Calculations on orthorhombic Zr3SiO (Cmcm, no. 63) with HSE06 yield a density of states within about 0.2 eV of the Fermi level of 0.260 states/eV per atom.

Calculations on rhombohedral Cd2Sc3InO8 (R-3m, no. 166) (biaxial ε∥ = -3.6%, (0001) plane) with r²SCAN+D3(BJ) yield an energy relative to the unstrained cell of 30.13 meV/atom and a mean in-plane stress, positive in tension of -10.51 GPa.

With PET-MAD-S 1.6 (machine-learned potential), we obtain for rhombohedral Ga3AlBN5 (R3m, no. 160) a shear modulus (Hill average) of 71.04 GPa, a Young's modulus (Hill average) of 191.5 GPa, an elastic constant C11 of 282.9 GPa, an elastic constant C12 of 222.4 GPa, an elastic constant C13 of 96.28 GPa and an elastic constant C33 of 502.6 GPa.

Calculations on orthorhombic CdZn3S3Se (Pmm2, no. 25) with SevenNet-l3i5+D3(BJ) (machine-learned potential) yield a bulk modulus of 69 GPa.

Calculations on orthorhombic WPd3 (Fmmm, no. 69) with r²SCAN yield a volume of 14.8 Å³ per atom.

With PET-OMAD-S (machine-learned potential), we obtain for tetragonal ZnAlBO4 (I-4, no. 82) (biaxial ε∥ = +0.8%, (001) plane) an energy relative to the unstrained cell of 0.677 meV/atom and a mean in-plane stress, positive in tension of 1.387 GPa.

Calculations on tetragonal HfIrCuSn (I-4m2, no. 119) with PET-OMAD-S (machine-learned potential) (remark: without LO-TO splitting) yield a top optical phonon of 162 cm⁻¹.

With optB88-vdW, we obtain for tetragonal Ba2IrO4 (I4/mmm, no. 139) (shear strain of +3.6% between the [100] and [001] directions) a density of states within about 0.2 eV of the Fermi level of 0.565 states/eV per atom, an energy relative to the unstrained cell of 3.024 meV/atom and a shear stress of 1.639 GPa.

With PBEsol, we obtain for Ta3Sb2 (R-3m) (remark: without LO-TO splitting) a top optical phonon of 212 cm⁻¹.

Calculations on monoclinic InAl (C2/m, no. 12) with PBEsol yield a mean distance from the Al site to its 12 nearest neighbours of 3.109 Å.

With r²SCAN, we obtain for tetragonal InGa2 (I4/mmm, no. 139) a resistivity times mean free path, ρλ (in the basal plane) of 6.187 10⁻¹⁶ Ω m² and a resistivity times mean free path, ρλ (along c) of 8.445 10⁻¹⁶ Ω m².

With HSEsol, we obtain for orthorhombic BeZnS2 (Pmc2_1, no. 26) a volume of 16.5 Å³ per atom.